Calculated properties

MACE-MPA-0 (machine-learned potential) predicts that Cu6Ga (space group R-3m) (remark: without LO-TO splitting) has a highest zone-center phonon of 210 cm-1.

MACE-MPA-0 (machine-learned potential) predicts that monoclinic yttrium niobium selenide YNbSe4 (space group C2/c, no. 15) (+0.75% biaxial strain in the (100) plane) has a volume of 25.4 Å³/atom.